DFT results

Ir3Si2 (space group P-3m1), (11-20) surface, 7.9 Å film | PBEsol | work function: 5.19 eV
trigonal Y<sub>3</sub>Pt<sub>2</sub>Au<sub>3</sub> (space group P31m, trigonal), neutral Pt<sub>Au</sub> center, 24-atom host supercell | r2SCAN | mean outward shift of the defect site's first shell of neighbours: -0.027 Å | largest shift of a host atom: 0.108 Å
cubic Y<sub>3</sub>Fe<sub>4</sub>Si<sub>4</sub> (space group I-43m, cubic), neutral v<sub>Y</sub> center, 33-atom supercell, elemental reference states | r2SCAN+rVV10 | formation energy: 3.61 eV
orthorhombic Li<sub>2</sub>MgI<sub>4</sub> (space group Cmmm, orthorhombic), neutral v<sub>I</sub> center (5-fold site), 42-atom host supercell | AM05 | net spin moment of the cell: 1.001 μB | largest spin moment on one atom: 0.087 μB
trigonal MgCd<sub>2</sub>STe<sub>2</sub> (space group P3m1, trigonal) | PBEsol | elastic constant C13: 30.57 GPa | elastic constant C33: 72.90 GPa | elastic constant C44: 10.75 GPa | Poisson's ratio (Hill average): 0.359 | longitudinal speed of sound in a polycrystal: 3.557 km/s | transverse speed of sound in a polycrystal: 1.667 km/s
(0001) trigonal IrRhPd surface (space group P-3m1, trigonal), thickness t = 13.3 Å | r2SCAN | calculated band gap: 0.00 eV
tetragonal Sc<sub>5</sub>Al<sub>3</sub>N<sub>8</sub> (space group P-4, tetragonal), C<sub>N</sub> center (next to 2 Al and 2 Sc), 1 out of 16 | PBEsol | substitution energy: 4.45 eV
tetragonal MgHf<sub>2</sub>Ni<sub>9</sub> (space group P4/mmm, tetragonal), W<sub>Hf</sub> center, 1 out of 8 | SCAN+rVV10 | density of states within about 0.4 eV of the Fermi level: 0.465 states/eV per atom | spin polarisation near the Fermi level: -36.41 % | net spin moment of the cell: 3.59 μB | largest spin moment on one atom: 0.484 μB
hexagonal MoIr<sub>6</sub>Rh (space group P-6m2, hexagonal), neutral B<sub>i</sub> center, 24-atom supercell, elemental reference states | TM (remark: doubtful: it includes the strain energy of another functional's geometry) | formation energy: 1.45 eV
tetragonal V<sub>7</sub>Ir (space group I4/mmm, tetragonal), Mn<sub>V</sub> center (site 2 of 3), 1 out of 28 | HSE06 (remark: doubtful: it includes the strain energy of another functional's geometry) | substitution energy: 1.22 eV
In3Ga2PAs4 (space group Cm), neutral Ga-on-In antisite (next to 2 As and 2 P), 30-atom cell | r2SCAN | mean outward shift of the defect site's first shell of neighbours: -0.142 Å | largest shift of a host atom: 0.145 Å
tetragonal Mg<sub>3</sub>Ag<sub>4</sub>Al (space group I4/mmm, tetragonal), Cd<sub>Mg</sub> center (14-fold site), 1 out of 15 | r2SCAN | substitution energy: 0.30 eV
(110) tetragonal Al<sub>2</sub>AsBi surface (space group I-42d, tetragonal), thickness t = 8.5 Å | HSE06 | mean distance to the nearest neighbour: 2.518 Å | distance between the film's outermost nuclei: 7.056 Å | shortest distance between two atoms: 2.423 Å
(001) monoclinic Pt<sub>5</sub>Ni<sub>4</sub> surface (space group C2/m, monoclinic), thickness t = 15.1 Å | r2SCAN | surface energy: 2.11 J/m2
monoclinic PdPt<sub>6</sub> (space group C2/m, monoclinic) | PBEsol+DMFT | largest lasting moment of a d shell in the paramagnet: 0.076 μB | largest instantaneous moment of a d shell: 0.766 μB | mass enhancement of the quasiparticles: 1.014
orthorhombic NbPdAu<sub>7</sub> (space group Imm2, orthorhombic) | PET-OMAD-S (machine-learned potential) | shear modulus (Hill average): 27.29 GPa | Young's modulus (Hill average): 77.74 GPa | highest zone-centre vibration of the computed cell: 174.3 cm⁻¹ | energy of mixing from NbPd8 and NbAu8 in the I4/mmm structure: -17.31 meV/atom | Poisson's ratio (Hill average): 0.424 | longitudinal speed of sound in a polycrystal: 3.448 km/s